DFT results

Hf3SnO8 [P2]
functional: DFT (r2SCAN)
position of the hole polaron level relative to the valence band edge: 1.96 eV
self-trapping energy of the hole polaron: 0.74 eV
O-centered hole polaron level depth: 1.96 eV

trigonal TbRh3Sn2 [P-3m1]
functional: DFT-PBEsol
bulk modulus K: 134 GPa

orthorhombic Sr2InGe3 [Pnma]
functional: DFT (r2SCAN)
D_calc: 5.18 g/cm³
formation energy with respect to competing phases: 5 meV/atom
cohesive energy Ec: 3.52 eV per atom
DOS(EF): 0.20 per eV per atom

Bi2W2O9 [Pbcn]
functional: hybrid DFT (HSE06)
calculated E_gap: 3.5 eV
experimental value: Bi2W2O9 (aurivillius-like): band gap 3.0 eV

tetragonal Hg2GeTe4 [I-4]
functional: DFT (r2SCAN)
bulk modulus K: 29 GPa

rhombohedral Sr24TaNb15O64 [R3m]
functional: DFT (r2SCAN)
E_form: -3.1 eV per atom

2H-tin disulfide [P-3m1], S self-interstitial (S_i)
functional: the study of a defect in DD-RSH-CAM (with r²SCAN+rVV10's lattice and size correction)
EC − ED (DD-RSH-CAM): 1.62 eV
DD-RSH-CAM depth of the defect's deepest level from the nearer band edge: 1.17 eV

La2Ga6Al [P-3m1], interstitial He
functional: DFT (r2SCAN)
binding energy of a single interstitial He atom: -2.14 eV
partial atomic volume of a single added He atom: 11.4 Å³
change in total cell magnetisation on addition of one helium atom: 0.00 μB

tetragonal Y5CuTe4 [I4/m]
functional: r²SCAN+rVV10
bulk modulus K: 62 GPa

triclinic Ba2WO5 [P1]
functional: hybrid DFT (HSE06)
E_form: -2.7 eV per atom

cubic CrAu7 [Fm-3m]
functional: DFT (r2SCAN)
rigidity modulus: 26 GPa
tensile modulus: 73 GPa

cubic La32PN31 [Pm-3m]
functional: DFT (r2SCAN)
D_calc: 6.73 g/cm³
formation energy with respect to competing phases: 34 meV/atom
cohesive energy Ec: 5.85 eV per atom

cubic NiAl2 [Fm-3m]
functional: DFT (r2SCAN)
atomic volume: 15 Å^3/atom

tetragonal Ta4NiAl [P4/nbm], (310) face, spin-restricted
functional: DFT (r2SCAN)
E_surf: 2.8 J/m^2

monoclinic ordered Ba0.2Sr0.8O [C2/m]
functional: r²SCAN+U
bulk modulus K: 88 GPa

tetragonal Zr3GeO8 [I-42m]
functional: DFT (r2SCAN)
static dielectric constant ε0: 23